Computed values

Al2InGaO6 [R3] / PBE / In3GaO6–Al3GaO6 mixing energy (R3 endmembers as reference): 34.78 meV/atom